| compound | case | method | remark | result |
|---|---|---|---|---|
| (101)-oriented alpha-cristobalite SiO₂ with 4.9 Q3 Si-OH surface sites per nm² | band of the bend of OH bonded to Si (mixed with the symmetric Si-O stretch of OH bonded to Si; the 6th highest in wavenumber of 6 such; one mode per cell) at the reacting site before the step Si-O-H* + HfCl4 → Si-O-HfCl3* + HCl (earlier: SiCl4 binds at O-H and loses Cl as HCl, then H2O replaces the grafted group's Cl with OH, releasing HCl (three times)), A_cell = 1.6 nm² | PBEsol | such values missed their lab check in r2SCAN+rVV10 | harmonic frequency 776 cm⁻¹ |
| hydroxylated m-HfO₂(1̄11) with 2.3 terminal and 2.3 bridging OH groups per nm² | band of the twist of CH2 bonded to two C (mixed with the twist of CH2 bonded to C and Si; one mode per cell) at the reacting site after the step O-H* + Si(nPr)Cl3 → O-Si(nPr)Cl2* + HCl, A_cell = 1.3 nm² | r²SCAN+rVV10 | such values missed their lab check in r2SCAN+rVV10; the product may have lower forms | harmonic frequency 1325 cm⁻¹; harmonic wavenumber with deuterium substituted for hydrogen 973 cm⁻¹ |
| otherwise H-terminated Si(001)-2×1 | band of the scissor of GeH2 bonded to two Ge (one mode per cell) at the reacting site after the step Ge2H6(g) → Ge2H5* + H* (at the two atoms of one dimer (bare Si and bare Ge)), A_cell = 2.4 nm² | r²SCAN+rVV10 | the product may have lower forms | harmonic frequency 859 cm⁻¹; harmonic wavenumber with deuterium substituted for hydrogen 611 cm⁻¹ |
| β-Si₃N₄(0001) (NH₂: 6.0 nm⁻², NH: 6.0 nm⁻²) | band of the less bonded N-H stretch of hydrogen-bonded NH2 bonded to Hf and Si (one mode per cell) at the reacting site after the step N-HfCl3* + NH3 → N-HfCl2(NH2)* + HCl (earlier: HfCl4 binds at N-H and loses Cl as HCl), A_cell = 1.5 nm² | rev-vdW-DF2 | such values missed their lab check in r2SCAN+rVV10; the product may have lower forms | harmonic frequency 3407 cm⁻¹ |